crystal  space group  method  remark  Debye temperature ΘD from the average sound velocity [K]  experiment
TiZrCN  P4/mmm, no. 123  r2SCAN  -  816.3  -
ruthenium iron sulfide (RuFeS4)  P2/m, no. 10  r2SCAN  -  640.4  -
YAgSTe  Pmm2  PBEsol  -  252.3  -
Al2InAsP2  Cm, no. 8  PET-MAD-S 1.6 (machine-learned potential)  -  375.8  -
InAl2P3  P3m1  r2SCAN  -  437.7  -
wurtzite GaN  P63mc  PBEsol  -  615.8  Debye temperature = 600 K (298 K)
HgMg2SeTe2  I-4m2  PBEsol+D3(BJ)  -  155.5  -
titanium sulfide (TiS2)  Pa-3, no. 205  LDA  -  406.4  TiS2 (P-3m1): Debye temperature = 234 K (powder, calorimetric, from T^3 term, counting one atom per formula unit, low-temperature heat capacity)
Al6NP5  C222  GFN1-xTB (tight binding)  -  486.9  -
Ga4P2AsSb  Pm  PBE  doubtful  328.4  -
lithium beryllium antimonide (LiBeSb)  P63/mmc, no. 194  PBE  -  311.3  -
B1 CrN  -  PBEsol  not the ground state  630.7  -